Compound	Symmetry	Functional	Mean Bader basin volume (Fr) [Å³]	Mean Bader basin volume (Pd) [Å³]	Mean Bader basin volume (As) [Å³]
Fr2PdAs2	Cmcm	r2SCAN+rVV10	42.2	22.5	33.2